Computed values

monoclinic Sn3GeSi8 (Cm, monoclinic), -0.75% strain applied along the [001] axis / LDA / density of electronic states g(E) within roughly 0.4 eV on either side of the Fermi level 0.090 states/eV per atom / strain-induced change in total energy 0.413 meV atom⁻¹ / longitudinal stress in uniaxial tension (+) or compression (−) -0.773 GPa
monoclinic MnBPb (P2_1/m, monoclinic), up-down-up-down spin configuration / LDA / density of electronic states g(E) within roughly 0.4 eV on either side of the Fermi level 0.683 states/eV per atom / max. atomic spin moment ms 2.210 Bohr magnetons / energy relative to the ferromagnetically initialized state -41.29 meV per Mn atom
tetragonal YbFe2Ge2 (I4/mmm, tetragonal), spins antiparallel between neighbouring (001) planes / PBEsol (remark: doubtful) / density of electronic states g(E) within roughly 0.4 eV on either side of the Fermi level 2.694 states/eV per atom
tetragonal RuIrNi4Al2C (P4/mmm, tetragonal), +3.6% strain applied along the [110] axis / optPBE-vdW / density of electronic states g(E) within roughly 0.4 eV on either side of the Fermi level 0.615 states/eV per atom
orthorhombic Sr4In2Au6Sn3Ge5 (Fmm2, orthorhombic) / HISS / density of electronic states g(E) within roughly 0.4 eV on either side of the Fermi level 0.216 states/eV per atom
trigonal Li9Mg2CdO3 (P-3m1, trigonal), constrained to the Li9Mg2CoO3 lattice / HSE06 / density of electronic states g(E) within roughly 0.4 eV on either side of the Fermi level 0.333 states/eV per atom
monoclinic PdPtB (Cm, monoclinic) / PBEsol / density of electronic states g(E) within roughly 0.4 eV on either side of the Fermi level 0.270 states/eV per atom / Hill-averaged shear modulus GH 47.49 GPa / E_Hill 133.0 GPa / highest zone-center phonon frequency of the computed cell 665.3 cm^-1 / energy relative to the Pmn21 ordering 1.093 meV atom⁻¹ / ν (Hill average) 0.400
tetragonal Sc2IrCo (P4/mmm, tetragonal), ordered, space group P4/mmm, 67% unlike pairs / r²SCAN / density of electronic states g(E) within roughly 0.4 eV on either side of the Fermi level 0.349 states/eV per atom / spin polarization near the Fermi level 11.37 % / max. atomic spin moment ms 1.183 Bohr magnetons
orthorhombic Al3In3P2N3Sb (Pmm2, orthorhombic) / LDA / density of electronic states g(E) within roughly 0.4 eV on either side of the Fermi level 0.255 states/eV per atom
trigonal TaNbW2Co8 (P3m1, trigonal), -4.5% [1-100] uniaxial strain, lateral dimensions fixed / r²SCAN / density of electronic states g(E) within roughly 0.4 eV on either side of the Fermi level 1.313 states/eV per atom / strain-induced change in total energy 42.41 meV atom⁻¹ / longitudinal stress in uniaxial tension (+) or compression (−) -26.28 GPa
cubic Mg4La4CdAg3In4 (P-43m, cubic) / HSE06 / density of electronic states g(E) within roughly 0.4 eV on either side of the Fermi level 0.317 states/eV per atom / Hill-averaged shear modulus GH 16.24 GPa / E_Hill 44.26 GPa / elastic stiffness coefficient c11 65.37 GPa / elastic stiffness coefficient c12 48.04 GPa / elastic stiffness coefficient c44 24.69 GPa
CoIn3 (P42/mnm), +0.75% uniaxial strain along [110] / r²SCAN (remark: doubtful: the average over energy may be far from the value at the Fermi level itself, and can even change the other way) / density of electronic states g(E) within roughly 0.4 eV on either side of the Fermi level 0.414 states/eV per atom
tetragonal CrRh12Zn3 (P4/mmm, tetragonal) / HSE06 / density of electronic states g(E) within roughly 0.4 eV on either side of the Fermi level 0.672 states/eV per atom / spin polarization near the Fermi level 10.66 % / max. atomic spin moment ms 2.995 Bohr magnetons
tetragonal MgPt2Ni (P4/mmm, tetragonal), spins antiparallel between neighbouring (100) planes / HSE06 / density of electronic states g(E) within roughly 0.4 eV on either side of the Fermi level 0.359 states/eV per atom / max. atomic spin moment ms 1.019 Bohr magnetons
LiCa5Hg5Sn (Imm2), on the lattice of LiCa5Zn5Sn / GAM / density of electronic states g(E) within roughly 0.4 eV on either side of the Fermi level 0.517 states/eV per atom
monoclinic Bi8SeS5 (C2/m, monoclinic) / r²SCAN+D3(BJ) / density of electronic states g(E) within roughly 0.4 eV on either side of the Fermi level 0.180 states/eV per atom